DFT results

With r²SCAN, we obtain for GaLu3O6 in No. 148 a mh* (harmonic average over directions) of 2.033 m_e, an isotropic shear modulus μ (Hill approximation) of 72.77 GPa, a Young's modulus (Voigt–Reuss–Hill average) of 191.5 GPa, an elastic tensor component C11 of 294.6 GPa, an elastic tensor component C12 of 112.4 GPa and an elastic tensor component C13 of 131.2 GPa.

With PBEsol, we obtain for the (100) surface of B2FeNi in No. 31 (6.1 Å thick) (remark: doubtful) a density of electronic states g(E) within roughly 0.2 eV on either side of the Fermi level of 0.485 states/eV per atom.